First-principles data

According to DFT (r2SCAN), an In atom (bonded to 6 O; 3.93 Å from the defect) at an O vacancy (charge 0; the missing O was bonded to 1 In and 3 Zn; nearest metals In at 1.5 Å, Zn at 2.0 Å, Zn at 2.1 Å, Zn at 2.2 Å and Ga at 3.9 Å) in amorphous InGaZnO<sub>4</sub> (remark: not checked against measurements; a learned potential made the glass; with the core hole its sign may differ) has an In 1s BE shift (initial state only) vs. mean In BE of the defect-free film of 0.42 eV and a ΔE<sub>B</sub>(In 1s, initial state) with respect to the same site in the defect-free cell of 0.00 eV.
At the DFT (r2SCAN) level, an In atom (bonded to 6 O; 2.70 Å from the defect) at an O vacancy holding two H (charge +2; as one H on metal and a hydroxyl; the missing O was bonded to 2 In, 1 Ga and 1 Zn; nearest metals Ga at 1.9 Å, Zn at 2.4 Å, In at 2.7 Å, In at 3.0 Å and In at 3.7 Å) in a-InGaZnO (In:Ga:Zn = 3:2:1) (remark: not checked against measurements; a learned potential made the glass; without the cell's charged background, about 0.2 eV higher per unit of positive charge; with the core hole its sign may differ) shows an In 1s BE shift (initial state only) vs. mean In BE of the defect-free film of 0.04 eV and a ΔE<sub>B</sub>(In 1s, initial state) with respect to the same site in the defect-free cell of 0.29 eV.
According to DFT (r2SCAN), an In atom (bonded to 5 O; to 6 O without the defect; 2.42 Å from the defect) at an O vacancy (charge +2; the missing O was bonded to 2 In and 2 Zn; nearest metals Zn at 2.2 Å, In at 2.4 Å, In at 2.5 Å, Zn at 2.7 Å and Ga at 3.4 Å) in a-InGaZnO (In:Ga:Zn = 3:1:1) (remark: not checked against measurements; a learned potential made the glass; without the cell's charged background, about 0.2 eV higher per unit of positive charge; with the core hole its sign may differ) has an In 1s BE shift (initial state only) vs. mean In BE of the defect-free film of -0.11 eV and a ΔE<sub>B</sub>(In 1s, initial state) with respect to the same site in the defect-free cell of 0.32 eV.
According to DFT (r2SCAN), an In atom (bonded to 5 O; to 6 O without the defect; 3.79 Å from the defect) at an O vacancy (charge 0; the missing O was bonded to 2 In and 1 Ga; nearest metals In at 2.0 Å, In at 2.4 Å, Ga at 2.6 Å, Zn at 3.1 Å and In at 3.8 Å) in a-InGaZnO (In:Ga:Zn = 1:1:2) (remark: not checked against measurements; a learned potential made the glass; with the core hole its sign may differ) has an In 1s BE shift (initial state only) vs. mean In BE of the defect-free film of 0.60 eV and a ΔE<sub>B</sub>(In 1s, initial state) with respect to the same site in the defect-free cell of 0.29 eV.
At the DFT (r2SCAN) level, an In atom (bonded to 5 O; to 6 O without the defect; 2.60 Å from the defect) at interstitial H (charge -1; as a hydroxyl; nearest metals In at 2.6 Å, In at 2.7 Å, In at 2.8 Å, In at 2.9 Å and In at 3.1 Å) in a-InGaO (In:Ga = 3:1) (remark: not checked against measurements; a learned potential made the glass; it may ionize in a larger cell; metals trap two of the electrons, and in HSE06 such forms are almost never as stable as charge +1; without the cell's charged background, about 0.2 eV higher per unit of positive charge; with the core hole its sign may differ) shows an In 1s BE shift (initial state only) vs. mean In BE of the defect-free film of 0.22 eV and a ΔE<sub>B</sub>(In 1s, initial state) with respect to the same site in the defect-free cell of 0.18 eV.
According to DFT (r2SCAN), an In atom (bonded to 6 O; 3.67 Å from the defect) at an O vacancy holding one H (charge -1; as H on metal; the missing O was bonded to 2 In and 2 Zn; nearest metals Zn at 1.5 Å, In at 2.1 Å, In at 2.2 Å, Zn at 2.4 Å and In at 3.4 Å) in amorphous In-Ga-Zn oxide (In:Ga:Zn = 2:1:1) (remark: not checked against measurements; a learned potential made the glass; it may ionize in a larger cell; metals trap two of the electrons, and in HSE06 such forms are almost never as stable as charge +1; without the cell's charged background, about 0.2 eV higher per unit of positive charge; with the core hole its sign may differ) has an In 1s BE shift (initial state only) vs. mean In BE of the defect-free film of -0.50 eV and a ΔE<sub>B</sub>(In 1s, initial state) with respect to the same site in the defect-free cell of -0.08 eV.
At the DFT (r2SCAN) level, an In atom (with a share of the trapped electrons; neighbours O at 2.05, 2.10, 2.24 and 2.38 Å; nearest metal In at 2.89 Å; 2.71 Å from the defect) at interstitial H (charge -1; as a hydroxyl; nearest metals In at 2.7 Å, In at 2.7 Å, In at 2.8 Å, In at 3.0 Å and In at 3.1 Å) in amorphous In2O3 (remark: not checked against measurements; a learned potential made the glass; it may ionize in a larger cell; metals trap two of the electrons, and in HSE06 such forms are almost never as stable as charge +1; without the cell's charged background, about 0.2 eV higher per unit of positive charge; with the core hole its sign may differ) shows an In 1s BE shift (initial state only) vs. mean In BE of the defect-free film of 0.34 eV and a ΔE<sub>B</sub>(In 1s, initial state) with respect to the same site in the defect-free cell of 0.52 eV.
At the DFT (r2SCAN) level, an In atom (bonded to 6 O; 3.45 Å from the defect) at interstitial H (charge -1; as H on metal; nearest metals Zn at 1.6 Å, In at 1.9 Å, In at 2.4 Å, In at 3.1 Å and In at 3.2 Å) in amorphous In-Ga-Zn oxide (In:Ga:Zn = 4:2:3) (remark: not checked against measurements; a learned potential made the glass; usually not the lowest form at this charge; includes a lasting rearrangement of the glass; without the cell's charged background, about 0.2 eV higher per unit of positive charge; with the core hole its sign may differ) shows an In 1s BE shift (initial state only) vs. mean In BE of the defect-free film of -0.25 eV and a ΔE<sub>B</sub>(In 1s, initial state) with respect to the same site in the defect-free cell of 0.01 eV.
According to DFT (r2SCAN), an In atom (bonded to 5 O and 1 H; to 5 O without the defect; 2.06 Å from the defect) at interstitial H (charge -1; as H on metal; nearest metals In at 1.8 Å, In at 2.1 Å, Zn at 2.3 Å, In at 3.2 Å and In at 3.3 Å) in a-InGaZnO (In:Ga:Zn = 5:1:3) (remark: not checked against measurements; a learned potential made the glass; usually not the lowest form at this charge; includes a lasting rearrangement of the glass; without the cell's charged background, about 0.2 eV higher per unit of positive charge; with the core hole its sign may differ) has an In 1s BE shift (initial state only) vs. mean In BE of the defect-free film of 0.29 eV and a ΔE<sub>B</sub>(In 1s, initial state) with respect to the same site in the defect-free cell of 0.09 eV.
At the DFT (r2SCAN) level, an In atom (neighbours O at 2.13, 2.14, 2.18, 2.21, 2.21 and 2.46 Å; nearest metal Zn at 3.22 Å; 2.63 Å from the defect) at interstitial H (charge +1; as a hydroxyl; nearest metals Zn at 2.4 Å, In at 2.6 Å, In at 2.6 Å, Ga at 2.9 Å and Ga at 3.0 Å) in amorphous In-Ga-Zn oxide (In:Ga:Zn = 1:2:1) (remark: not checked against measurements; a learned potential made the glass; without the cell's charged background, about 0.2 eV higher per unit of positive charge; with the core hole its sign may differ) shows an In 1s BE shift (initial state only) vs. mean In BE of the defect-free film of 0.31 eV and a ΔE<sub>B</sub>(In 1s, initial state) with respect to the same site in the defect-free cell of 0.41 eV.
According to DFT (r2SCAN), an In atom (bonded to 5 O; 3.40 Å from the defect) at interstitial H (charge -1; as H on metal; nearest metals In at 1.7 Å, Ga at 2.9 Å, In at 3.0 Å, In at 3.4 Å and In at 3.4 Å) in a-InGaZnO (In:Ga:Zn = 3:1:2) (remark: not checked against measurements; a learned potential made the glass; usually not the lowest form at this charge; without the cell's charged background, about 0.2 eV higher per unit of positive charge; with the core hole its sign may differ) has an In 1s BE shift (initial state only) vs. mean In BE of the defect-free film of -0.21 eV and a ΔE<sub>B</sub>(In 1s, initial state) with respect to the same site in the defect-free cell of 0.03 eV.
At the DFT (r2SCAN) level, an In atom (bonded to 6 O; 2.71 Å from the defect) at interstitial H (charge -1; as H on metal; nearest metals Ga at 1.8 Å, In at 2.0 Å, In at 2.7 Å, In at 3.0 Å and Ga at 3.0 Å) in a-InGaZnO (In:Ga:Zn = 2:2:1) (remark: not checked against measurements; a learned potential made the glass; usually not the lowest form at this charge; without the cell's charged background, about 0.2 eV higher per unit of positive charge; with the core hole its sign may differ) shows an In 1s BE shift (initial state only) vs. mean In BE of the defect-free film of 0.10 eV and a ΔE<sub>B</sub>(In 1s, initial state) with respect to the same site in the defect-free cell of 0.11 eV.